First-principles data

At the WC level, Br1 Mg1 Sb1 Se2 (C2/m, No. 12) shows an electron effective mass of 0.31 m0.